Computed values

crystal; space group; theory; B0 [GPa]
WPt; No. 38; DFT (PBEsol); 321
Rb2Cs2HgP2; R-3m; PET-MAD-S 1.6+D3(BJ) (machine-learned potential); 15
CaPtH4; No. 71; DFT (PBEsol); 50
PtNiSe4; No. 10; rVV10; 59